Simulation summary

[rev-vdW-DF2] rhombohedral Hf2RuAl3 in #166: electronic density of states near the Fermi level (within about 0.4 eV) = 0.771 states/eV per atom
[GGA-PBEsol] tetragonal HfZr2TiN4 in #99, substitutional niobium on the zirconium site (site 1 of 2), 1 in 8: electronic density of states near the Fermi level (within about 0.4 eV) = 0.359 states/eV per atom
[GGA-PBEsol] corundum-type vanadium trioxide in #167: electronic density of states near the Fermi level (within about 0.4 eV) = 0.513 states/eV per atom, spin polarization near the Fermi level = 22.55 %, largest atomic spin magnetic moment = 0.866 μB; vs experiment: ordered moment 1.2 μB (for V)
[r²SCAN] SnGe11 in R3, As substituting for Ge (site 2 of 7), 1 in 44: electronic density of states near the Fermi level (within about 0.4 eV) = 0.144 states/eV per atom
[OFR2] hexagonal Hf3Cu2Zn3 in #189, substitutional silver on the copper site, 1 in 6: electronic density of states near the Fermi level (within about 0.4 eV) = 0.735 states/eV per atom
[r²SCAN+D3(BJ)] HfTi2TaN4 in P3m1, Zr substituting for Ta (site 1 of 2), 16.7% Zr: electronic density of states near the Fermi level (within about 0.4 eV) = 0.353 states/eV per atom
[r²SCAN] triclinic Sc5CNCl7 in #2, far pair: electronic density of states near the Fermi level (within about 0.4 eV) = 0.310 states/eV per atom, pair interaction energy E_int (negative values indicate attraction) = -0.815 eV
[r²SCAN] tetragonal ScCo2NiC in #123, neutral cobalt antisite on the scandium site, 30-atom cell: electronic density of states near the Fermi level (within about 0.4 eV) = 0.606 states/eV per atom, spin polarization near the Fermi level = -32.96 %, cell spin magnetic moment = 20.14 μB, largest atomic spin magnetic moment = 2.189 μB
[GGA-PBEsol] rhombohedral HfZr5NbN7 in #160: electronic density of states near the Fermi level (within about 0.4 eV) = 0.332 states/eV per atom
[GGA-PBEsol] tetragonal Ta3Si2 in #127: electronic density of states near the Fermi level (within about 0.4 eV) = 0.532 states/eV per atom
[r²SCAN+SOC] monoclinic Cu11Sb3 in #6: electronic density of states near the Fermi level (within about 0.4 eV) = 0.229 states/eV per atom
[AM05] tetragonal Ba2Au3Sn4Ge in #115, neutral vacant gold site (5-fold site), 30-atom cell: electronic density of states near the Fermi level (within about 0.4 eV) = 0.407 states/eV per atom
[HSEsol] SrCa4Ag2 in P21/m, neutral Ag vacancy (next to 6 Ca and 3 Sr), 28-atom cell: electronic density of states near the Fermi level (within about 0.4 eV) = 0.718 states/eV per atom
[GGA-PBEsol] orthorhombic ScPdAg in #63, neutral vacant silver site, 36-atom cell: electronic density of states near the Fermi level (within about 0.4 eV) = 0.485 states/eV per atom
[r²SCAN+SOC] La6Rh2CoAu in R3: electronic density of states near the Fermi level (within about 0.4 eV) = 0.811 states/eV per atom
[GGA-PBEsol] rhombohedral La3Ir2 in #148, substitutional hafnium on the lanthanum site (14-fold site), 1 in 18: electronic density of states near the Fermi level (within about 0.4 eV) = 0.798 states/eV per atom